Simulation summary

[PBE+D3(BJ)] ordered NbS₁.₅Se₀.₅ (P3m1): V/N = 19 Å³/atom
[PBEsol] ordered Ta₀.₅Nb₀.₅P (P3m1): V/N = 19 Å³/atom
[optB88-vdW] SnCdSSe (Pm), -1.5% biaxial strain in the (001) plane: near-Fermi-level density of states (DOS, window half-width ≈ 0.2 eV) = 0.101 states/eV per atom
[r²SCAN] CsKGe2Cl6 (P4/mmm) (remark: doubtful: it includes the strain energy of another functional's geometry): ΔH_f = -1.5 eV/atom
[PET-MAD-S 1.6 (machine-learned potential)] Mo1 N3 Zr2 (P-3m1): K_0 = 237 GPa
[PBEsol] ZrO2 (Pca21), +1% biaxial strain in the (100) plane: hole effective mass m_h* harmonically averaged over directions = 1.808 m0, strain energy = 2.847 meV atom⁻¹, mean in-plane stress σ_∥ (positive = tensile) = 4.046 GPa
[LDA] Mg2ZnO3 (P-3m1), -0.8% uniaxial strain along [1-100]: V/N = 9 Å³/atom
[PBEsol] C5 Nb3 Si3 (Cm): ΔH_f = 0.0 eV/atom
[PBEsol] zinc metagermanate (R32): mass per unit volume = 6.266 g/cm³, mean nearest-neighbour (NN) spacing = 1.929 Å, lattice parameter a = 5.061 Å, c-axis length = 13.33 Å, average distance from the Ge site to its 6 nearest neighbors = 1.927 Å
[r²SCAN] Ni3Pd3Sn2 (Pmm2) (remark: doubtful: it includes the strain energy of another functional's geometry): ΔH_f = -0.3 eV/atom
[PBEsol] ordered SnReSe₀.₅Te₃.₅ (P3m1) (remark: doubtful): magnetic moment = 0.0 μ_B/atom
[PBE] Ag1 Al1 Sc2 (F-43m): mass per unit volume = 4.696 g/cm³, mean nearest-neighbour (NN) spacing = 2.955 Å, lattice parameter a = 6.825 Å, average distance from the Sc site to its 8 nearest neighbors = 2.955 Å
[r²SCAN] Fe8 O16 V1 Zn3 (P-4m2): maximum local spin moment = 4.110 μ_B
[PET-MAD-S 1.6 (machine-learned potential)] Pd1 Pt1 Te4 (P2/m): lowest ω_opt(Γ) (< 0 if imaginary) = 72.04 cm-1
[r²SCAN] Sc2In3AlN6 (Pm), +2% uniaxial strain along [100] (remark: doubtful): hole effective mass m_h* harmonically averaged over directions = 0.549 m0
[PBE] EuCo2Al9 (P6/mmm), at 10 GPa: magnetic moment = 0.6 μ_B/atom
[PET-OMAD-S (machine-learned potential)] Al1 Ga1 N1 P1 (P-6m2) (remark: without LO-TO splitting): highest optical phonon frequency at Γ = 578 cm-1
[vdW-DF-cx] Cd5Hg3Te8 (Pm), Pm order with 46% unlike pairs: computed VBM–CBM gap = 0.2 eV
[r²SCAN] LaGeAlTiO6 (F-43m): V/N = 11 Å³/atom
[PBE] In1 N6 Sc5 (Cmmm), +0.75% (100) biaxial strain (remark: doubtful): hole effective mass m_h* harmonically averaged over directions = 0.338 m0
[r²SCAN] B8 barium monoxide, -0.5% (0001) biaxial strain: static dielectric constant = 23 [measured: unstrained BaO (Fm-3m): static permittivity 34 (at 248 and 333 K, 600 MHz)]
[EAM (force field)] Ag1 Fe1 (P4/mmm), using the FePt cell parameters: G_VRH = 59.18 GPa, VRH Young's modulus = 161.6 GPa, C11 = 301.5 GPa, C12 = 114.8 GPa, C13 = 186.1 GPa, C33 = 225.0 GPa
[MS2] antiperovskite Mn₃GaC, spin-unpolarized (remark: doubtful: it includes the strain energy of another functional's geometry): energy referenced to the solution from a ferromagnetic initial guess = 253.5 meV per Mn atom
[PBEsol] ordered In₀.₅Ga₀.₅S (P4/mmm) (remark: doubtful): average band velocity magnitude at E_F = 8.099 10⁵ m/s